Simulation summary

According to DFT-PBEsol, ordered ScIn0.5Ga0.5O3 (No. 164) has an incompressibility of 168 GPa.
According to SevenNet-l3i5+D3(BJ) (machine-learned potential), ordered In0.6Al0.4P0.4As0.6 (No. 160) has an incompressibility of 63 GPa.
At the PET-OMAD-S (machine-learned potential) level, CuPd5P2As2 (No. 42) shows an incompressibility of 123 GPa.
At the DFT (LDA) level, CdZnO2 (Cmmm) shows an incompressibility of 128 GPa.
At the DFT-PBE level, AuNiSb2 (No. 164) shows an incompressibility of 93 GPa.
According to PET-OMat-S (machine-learned potential), Ta5MoC6 (C2/m) has an incompressibility of 316 GPa.
According to DFT-r2SCAN, ordered Na2Ba0.5Sr0.5CdSb2 (No. 6) has an incompressibility of 31 GPa.
At the PET-MAD-S 1.6 (machine-learned potential) level, IrPtSi2 (P21/m) shows an incompressibility of 175 GPa.
At the PET-MAD-S 1.6 (machine-learned potential) level, Hf2Zr2NbC3N2 (No. 44) shows an incompressibility of 229 GPa.
At the MACE-MPA-0 (machine-learned potential) level, PdNi2 (No. 139) shows an incompressibility of 188 GPa.
According to DFT-PBE, ordered InSb0.75As0.25 (No. 215) has an incompressibility of 39 GPa.
According to DFT-PBE, AlGaAs2 (P4/mmm) has an incompressibility of 79 GPa.
At the DFT-PBE level, GaAl5P2As4 (Cm) shows an incompressibility of 71 GPa.
According to PET-OMat-S (machine-learned potential), ScGa3Al2N6 (No. 156) has an incompressibility of 167 GPa.
According to PET-MAD-S 1.6+D3(BJ) (machine-learned potential), Al2AsSb (R3m) has an incompressibility of 59 GPa.
According to MACE-MPA-0 (machine-learned potential), InGaAlAs3 (No. 156) has an incompressibility of 61 GPa.